Simulation summary

DFT-r2SCAN run on Ca2GdOsO6 (C2/m) finished: magnitude of the spin contribution to the gadolinium magnetic moment in the presence of SOC = 6.79 μ_B, magnitude of the spin contribution to the osmium magnetic moment in the presence of SOC = 1.33 μ_B
r2SCAN+rVV10 run on monoclinic Pt2IrLa6Br3 (C2/m) finished: La 5d contribution to N(EF) in states per eV per La atom = 0.96, La 4f contribution to N(EF) in states per eV per La atom = 0.12, Ir 5d contribution to N(EF) in states per eV per Ir atom = 0.050, Pt 5d contribution to N(EF) in states per eV per Pt atom = 0.044, Br 4p contribution to N(EF) in states per eV per Br atom = 0.044
DFT-r2SCAN run on Rh2IrO6 (P42/mnm) finished: intraband plasma frequency = 2.53 eV, vF,rms = 2.43 ×10⁵ m/s, ρ0 × λ = 20.1 ×10⁻¹⁶ Ω m², lowest free-carrier plasma energy = 1.75 eV, maximum plasma frequency = 2.84 eV, resistivity–mean free path product along the best axis = 16.5 ×10⁻¹⁶ Ω m²
DFT-r2SCAN run on Ca2Pd2Al3 (C2/m) finished: G-modulus = 39.3 GPa, elastic modulus = 99.1 GPa, Poisson ratio (ν) = 0.26, crystallographic density Dx = 4.34 g cm⁻³, bulk modulus −V(∂P/∂V) = 65.2 GPa, universal elastic anisotropy index = 1.4
r2SCAN+rVV10 run on tetragonal Pb2IBrF2 (P4mm) finished: principal component of the electric field gradient at the iodine site = -2.67 ×10²¹ V/m², EFG asymmetry parameter η at the I site = 0.00, unsigned quadrupole coupling constant (QCC) of I = 44.4 MHz, highest I NQR frequency = 13.3 MHz, principal component of the electric field gradient at the bromine site = -11.2 ×10²¹ V/m², EFG asymmetry parameter η at the Br site = 0.00
DFT-r2SCAN run on monoclinic BiCd4O10B3 (Cm) finished: VB1–VB2 splitting = 0.46 eV
DFT-r2SCAN run on tetragonal AgTh2 (I4/mcm) finished: principal component of the electric field gradient at the thorium site = -37.5 ×10²¹ V/m², EFG asymmetry parameter η at the Th site = 0.00, unsigned quadrupole coupling constant (QCC) of Th = 2824 MHz, highest Th NQR frequency = 847 MHz
DFT-r2SCAN run on cubic Sn12Pt4Ba (Im-3) finished: G-modulus = 18.4 GPa, elastic modulus = 51.5 GPa, Poisson ratio (ν) = 0.40, crystallographic density Dx = 9.05 g cm⁻³, bulk modulus −V(∂P/∂V) = 82.9 GPa, universal elastic anisotropy index = 3.0
DFT-r2SCAN run on hexagonal FeCm4OS6 (P63mc) finished: O 2p orbital occupancy per atom = 4.8, barycentre of the filled part of the O 2p band referenced to the valence band edge Ev = -4.39 eV, S 3p orbital occupancy per atom = 4.7, barycentre of the filled part of the S 3p band referenced to the valence band edge Ev = -2.86 eV
r2SCAN+rVV10 run on orthorhombic UIn2SrCl8 (Pmmm) finished: m*_DOS (electrons) = 5.8 m0, electron effective density of states (Nc) at 300 K = 3.5e+20 cm⁻³, separation between the lowest conduction band and the next one of the same spin = 0.00 eV, energy of the opposite-spin conduction band minimum above the CBM = 1.06 eV, effective mass (holes) = 1.6 m0, mh* (DOS) = 2.2 m0
DFT-HSE06 run on orthorhombic MnSr2BaS4 (Cmcm) finished: calculated electronic band gap = 3.0 eV
DFT-r2SCAN run on monoclinic IrYSi (P21/c) finished: ε2^inter(0.5 eV) = 17, ε2^inter(0.75 eV) = 20, ε2^inter(1 eV) = 21, ε2^inter(1.25 eV) = 23, ε2^inter(1.5 eV) = 23, ε2^inter(2 eV) = 19
DFT-r2SCAN run on monoclinic Mg7Si8O24 (C2/m) finished: electron band mass = 16.00 m0
DFT-r2SCAN run on trigonal Zn8MoTa3 (P3m1) finished: bandwidth of hyperbolic dispersion = 0.00 eV, average interband ε₂ between 800 and 2500 nm = 38
DFT-r2SCAN run on tetragonal Pt12ScY3 (P4/mmm) finished: colour parameter L* = 81, redness (a*) = -4, CIELAB b* = -6, CIELAB chroma = 7
DFT-r2SCAN run on triclinic RhSi4P4 (P1) finished: R at λ = 450 nm = 42 %, R at λ = 550 nm = 32 %, R at λ = 633 nm = 25 %, R at λ = 650 nm = 24 %